Calculated properties

| Formula | Symmetry | Case | Functional | Energy of substitution [eV] |
|---|---|---|---|---|
| Ba$_{3}$ZrRu$_{2}$O$_{9}$ | #194 | Ru-site Pb (PbRu), 1 in 4 | DFT (r2SCAN) | 1.70 |